substrate-free (11-20) slab of 8 cation planes cut from hexagonal La₂O₃ (space group P-3m1), indexed with a = 3.9 Å, b = 3.9 Å, c = 6.1 Å, coverage of 4 H₂O per 41 Å² on each surface by r2SCAN on r2SCAN+rVV10 geometries (remark: not checked against measurements; some molecules are loosely bound and turn easily; sensitive to the arrangement of H) => magnitude of the difference between its faces' vacuum levels 0.18 eV
slab model of the antipolar orthorhombic Pbca Hf₀.₅Zr₀.₅O₂ (100) surface (free-standing, 6 cation layers), 2 HCl adsorbed on each side of the slab per 27 Å² cell, Hf and Zr on alternating planes, indexed to a 10.0 × 5.2 × 5.1 Å bulk cell by HSE06 on r2SCAN+rVV10 geometries (remark: not checked against measurements; sensitive to the arrangement of H) => magnitude of the difference between its faces' vacuum levels 0.00 eV